{"formula": "Ni5Te4", "sg": "I4/m", "xc": "r²SCAN", "elastic constant (C16) [GPa]": -2.4}
{"formula": "Ag5Cl12In", "sg": "P-1", "xc": "r²SCAN+rVV10", "magnetisation [T]": 0.11}
{"formula": "ErO8RbS2", "sg": "P-3", "xc": "r²SCAN", "electron density of states mass [m_e]": 0.56, "effective density of conduction states at 300 K [per cm³]": 1.1e+19, "distance to the next conduction band [eV]": 0.37, "hole mass [m_e]": 9.9, "hole density of states mass [m_e]": 19, "effective density of valence states at 300 K [per cm³]": 2.2e+21}
{"formula": "CrRh5Sc6", "sg": "Immm", "xc": "r²SCAN", "states at the Fermi level [per eV per atom]": 0.26}
{"formula": "CoPtZn2", "sg": "Fm-3m", "xc": "r²SCAN", "reflectance (450 nm) [%]": 59, "reflectance (550 nm) [%]": 63, "reflectance (633 nm) [%]": 70, "reflectance (650 nm) [%]": 70}
{"formula": "Ir3Ti4W", "sg": "P4/mmm", "xc": "r²SCAN", "calculated band gap [eV]": 0.0}
{"formula": "Cs2(AsF6)Cl", "sg": "R-3m", "xc": "r²SCAN", "electrons per atom (filled shells, Cl 3p)": 5.8, "band centre from the valence band top (filled shells, Cl 3p) [eV]": -0.13, "electrons per atom (filled shells, F 2p)": 5.6, "band centre from the valence band top (filled shells, F 2p) [eV]": -4.43}
{"formula": "Cs4NpS8Y3", "sg": "R-3m", "xc": "r²SCAN+rVV10", "electron mass (in the ab plane) [m_e]": 0.51, "electron mass (along c) [m_e]": 0.62}
{"formula": "Li2AgP2O7", "sg": "C2/c", "xc": "r²SCAN", "distance to the next valence band of its spin [eV]": 0.68}
{"formula": "NiPd6Ta", "sg": "I4/mmm", "xc": "r²SCAN", "states at the Fermi level [per eV per atom]": 0.34}
{"formula": "MoS2Se6W3", "sg": "P3m1", "xc": "r²SCAN+rVV10", "electron effective mass [m_e]": 0.43}
{"formula": "F6NaScV", "sg": "P42nm", "xc": "r²SCAN+U", "electron effective mass [m_e]": 9.90}
{"formula": "LiOsY2", "sg": "Fm-3m", "xc": "r²SCAN", "reflectance (450 nm) [%]": 44, "reflectance (550 nm) [%]": 50, "reflectance (633 nm) [%]": 50, "reflectance (650 nm) [%]": 50}
{"formula": "AlAu2Hf", "sg": "P63/mmc", "xc": "r²SCAN", "states at Fermi level with spin-orbit coupling [per eV per atom]": 0.45}
{"formula": "Y2IrSi3", "sg": "P63/mmc", "xc": "r²SCAN", "states at Fermi level with spin-orbit coupling [per eV per atom]": 0.24, "cohesive energy with spin-orbit coupling [eV/atom]": 5.75}
{"formula": "Ta2W2O11", "sg": "C2", "xc": "r²SCAN", "r2SCAN gap without the coupling [eV]": 2.54}
{"formula": "AuBa4Pt2", "sg": "I-42d", "xc": "r²SCAN", "unscreened plasma energy of free electrons [eV]": 2.63, "least unscreened plasma energy over polarisations [eV]": 2.57, "lowest plasmon [eV]": 2.27, "width of clear window above plasmon [eV]": 0.00, "plasmonic quality −ε1/ε2 at 633 nm": 0.82, "sunlight absorbed by an opaque piece [%]": 51}
{"formula": "Rb2ReBr5F", "sg": "I4mm", "xc": "r²SCAN+rVV10", "Neel temperature [K]": 13, "mean field temperature [K]": 32, "Curie Weiss temperature [K]": -64, "magnon bandwidth [meV]": 8.3, "fastest magnon speed [km/s]": 6.5}
{"formula": "Mn3Fe4", "sg": "I4/mmm", "xc": "r²SCAN", "plasma frequency [eV]": 3.27, "rms Fermi velocity [×10⁵ m/s]": 2.64, "resistivity times mean free path [×10⁻¹⁶ Ω m²]": 13.5, "lowest plasma frequency [eV]": 1.49, "highest plasma frequency [eV]": 3.87, "resistivity times mean free path along best axis [×10⁻¹⁶ Ω m²]": 9.85}
{"formula": "BaO6Sc2Sr2", "sg": "I4/mmm", "xc": "r²SCAN+SOC", "valence spin splitting [meV]": 0.00, "valence spin splitting coefficient α [eV Å]": 0.00, "conduction spin splitting [meV]": 0.00, "conduction spin splitting coefficient α [eV Å]": 0.00}
{"formula": "AsCoMnO6", "sg": "C2/c", "xc": "r²SCAN+U", "mean Bader basin volume (Co) [Å³]": 8.0, "mean Bader basin volume (Mn) [Å³]": 6.5, "mean Bader basin volume (As) [Å³]": 5.7, "mean Bader basin volume (O) [Å³]": 10.9}
{"formula": "V4W5", "sg": "C2/m", "xc": "r²SCAN", "states at the Fermi level per eV per atom of its element (V 3d)": 0.82, "states at the Fermi level per eV per atom of its element (W 5d)": 0.36}
{"formula": "CHfSZr", "sg": "P63mc", "xc": "r²SCAN", "states at Fermi level with spin-orbit coupling [per eV per atom]": 0.16, "cohesive energy with spin-orbit coupling [eV/atom]": 7.06}
{"formula": "Fe5IrRh4", "sg": "P4/mmm", "xc": "r²SCAN", "colour CIELAB (L*)": 79, "colour CIELAB (a*)": 1, "colour CIELAB (b*)": -3, "colour CIELAB (C*)": 3}